Compound, Space group, Case, Functional, Remark, Result, experiment
Li2NiCoO4, "Imma, No. 74", -, DFT-r2SCAN, -, energy of formation -1.65 eV/atom, -
CaPt5, "P6/mmm, No. 191", -, r2SCAN+rVV10, -, net moment 0.00 μB/atom, -
Cs2PtSn, "Cmcm, No. 63", spin-restricted, DFT-r2SCAN, -, volume 44.4 Å³/atom, -
Pr3ZnBi5, "P6_3/mcm, No. 193", -, DFT-r2SCAN, -, density 9.48 g/cm³; states at Fermi level 0.602 per eV per atom, -
Ta2MoOs, "Fm-3m, No. 225", -, DFT-PBEsol, -, density 16.87 g/cm³; states at Fermi level 0.277 per eV per atom, -
K2Ti5O8N2, "C2/m, No. 12", -, DFT-HSE06, -, calculated band gap 2.95 eV, -
HfSeS, "Pnma, No. 62", -, DFT-PBE, -, density 5.64 g/cm³; energy above competing phases -1 meV/atom; cohesive energy 5.49 eV/atom, -
VMnAs2, "P-3m1, No. 164", -, r2SCAN+rVV10, -, density 6.48 g/cm³; energy above competing phases 24 meV/atom; cohesive energy 4.17 eV/atom; states at Fermi level 0.33 per eV per atom, -
Ni3GeP2, Cc, -, DFT-r2SCAN, -, energy of formation -0.41 eV/atom, -
RbAl2F7, "P4/mmm, No. 123", -, DFT-HSE06, -, calculated band gap 9.58 eV, -
Li2MgH4, Cmmm, -, DFT-r2SCAN, -, volume 10.2 Å³/atom, -
NaLuS2, "R-3m, No. 166", -, DFT-r2SCAN, -, bulk modulus 52 GPa, -
KGaSe2, "I4/mcm, No. 140", -, DFT-PBE, -, calculated least direct gap 2.17 eV, -
NaFePd2O6, C2/m, -, r2SCAN+U, -, density 5.18 g/cm³, -
Na2Ho3F11, "P1, No. 1", -, DFT-HSE06, 4f levels left out, calculated least direct gap 9.15 eV, -
MnF, "I4/mmm, No. 139", transition: Néel, "r2SCAN+U fit to orders, Monte Carlo", -, Néel temperature by the fit to orders 115 K, -
K2CoFeO4, "I-4, No. 82", -, DFT-r2SCAN, -, net moment 0.12 μB/atom, -
Sc2UHfN4, "I4/mmm, No. 139", -, DFT-HSE06, -, calculated band gap 0.00 eV, -
Cu2ZnCl4, I-4, -, DFT-HSE06, -, calculated band gap 3.18 eV, -
Ca2BiI, "R-3m, No. 166", -, DFT-r2SCAN, -, density 4.80 g/cm³; cohesive energy 3.29 eV/atom, -
Co(OH)2, C2/m, -, DFT-r2SCAN, -, density 3.86 g/cm³; energy above competing phases 50 meV/atom; cohesive energy 4.07 eV/atom, "Co(OH)2 (β, C6 type, P-3m1): density 3.81 g/cm³"
BiOI, "P4/nmm, No. 129", -, DFT-HSE06, -, net moment 0.00 μB/atom, -
KAgPd2F6, "Pmn2_1, No. 31", -, DFT-r2SCAN, -, largest atomic moment 1.27 μB; magnetisation 0.00 T; lead of parallel spins over the best other order -228 meV per magnetic atom, -
Ba2AgTeO6, "I4/mmm, No. 139", -, DFT-r2SCAN, -, largest atomic moment 0.37 μB; magnetisation 0.00 T; lead of parallel spins over the best other order -19.8 meV per magnetic atom, -
La2Sn5, Cmmm, -, DFT-r2SCAN, -, net moment 0.00 μB/atom, -
Ca3Sc2C7, I4/mmm, -, DFT-r2SCAN, -, energy of formation -0.21 eV/atom, -
MgSnF6, "R-3, No. 148", -, r2SCAN+rVV10, -, bulk modulus 30 GPa, -
Mn3Co5B2, "P4/mbm, No. 127", -, DFT-r2SCAN, -, energy of formation -0.19 eV/atom, -
NaCoSi2O6, "P4_32_12, No. 96", -, DFT-r2SCAN, -, energy of formation -2.37 eV/atom, -
KMnF4, "Cmc2_1, No. 36", element: K, r2SCAN+U, -, "mean binding energy of the K 5.51 eV per atom; mean voltage for removing all the K 5.51 V; swelling with the K, against the emptied crystal 32.0 %; energy above rivals with all the K removed 7 meV per atom; mean voltage of taking out all its K 5.51 V", -
VBr2Cl, "Fddd, No. 70", -, DFT-r2SCAN, -, calculated band gap 0.81 eV, -
Re2Ni2Os, "Ama2, No. 40", -, DFT-r2SCAN, -, shear modulus 141 GPa; Young's modulus 371 GPa, -